According to r2SCAN, a free-standing 0.47 nm diameter [100] nanowire of Al3Hf (I4/mmm) (D022 structure, 4 atoms per repeat, as Al3Hf, in a competing spin state with moments of up to 0.26 μB that sum to 0.42 μB) (remark: not checked against measurements; magnetic here, unlike the bulk, perhaps spuriously; functionals differ widely on its moments; another spin state competes) has a ballistic conductance per cross-sectional area (300 K, current along the wire) of 0.454 ×10¹⁵ S/m².